Simulation summary

At the r2SCAN+rVV10 level, GeAs (R3m) (at 600 K) shows a median free path ℓ of the phonons that carry heat of 67 nm, a median speed of heat-carrying phonons of 2.4 km/s and a thermal-conductivity-weighted median phonon lifetime of 25 ps.
At the HSE06 + spin-orbit coupling level, holes in Y(SeO3)F (P21/m) shows a thermoelectric power at 600 K and a carrier density of 1e+18 cm⁻³ of 750 uV/K, a thermoelectric power at 600 K and a carrier density of 1e+19 cm⁻³ of 552 uV/K, a thermoelectric power at 600 K and a carrier density of 1e+20 cm⁻³ of 354 uV/K and a thermoelectric power at 600 K and a carrier density of 1e+21 cm⁻³ of 163 uV/K.
At the HSE06 + spin-orbit coupling level, holes in BaSeO4 (Pnma) (remark: The holes are so heavy that they may hop rather than move in bands, which the calculation assumes) shows a (S²σ/τ)_max at T = 300 K of 11 ×10¹⁰ W/(m K² s), a (S²σ/τ)_max at T = 600 K of 13 ×10¹⁰ W/(m K² s) and a (S²σ/τ)_max at T = 900 K of 13 ×10¹⁰ W/(m K² s).
According to r2SCAN, Li3TaO4 (P2/c) (at 300 K) has an a-axis lattice thermal conductivity of 3.4 W m-1 K-1, a phonon thermal conductivity along b of 3.1 W m-1 K-1 and a κL,c of 4.1 W m-1 K-1.
At the r2SCAN level, SbB3O6 (C2) shows a temperature coefficient of the valence band edge at 300 K (fixed lattice) of 0.63 meV/K, a zero-point renormalization of the valence band maximum at fixed lattice parameters of 329 meV and an electron–phonon renormalisation of the valence band maximum at 300 K with fixed lattice parameters of 461 meV.
At the r2SCAN level, CuPtF6 (Cc) (600 K) shows a 50% thermal conductivity accumulation frequency of 54 1/cm and a 90% thermal conductivity accumulation frequency of 164 1/cm.
According to r2SCAN, ZnRuSbO6 (P42nm) (at 600 K) has an upper cut-off frequency enclosing 50% of the integrated spectral thermal conductivity κ(ω) for 100 nm grains of 93 1/cm and an upper cut-off frequency enclosing 90% of the integrated spectral thermal conductivity κ(ω) for 100 nm grains of 215 1/cm.
At the r2SCAN+U level, CoSO4 (Pnma) shows a vibrational Helmholtz free energy at 50 K of 92 meV atom⁻¹, a vibrational Helmholtz free energy at 100 K of 91 meV atom⁻¹, a vibrational Helmholtz free energy at 200 K of 83 meV atom⁻¹, a vibrational Helmholtz free energy at 298 K of 69 meV atom⁻¹, a vibrational Helmholtz free energy at 600 K of -6 meV atom⁻¹ and a vibrational Helmholtz free energy at 1000 K of -156 meV atom⁻¹.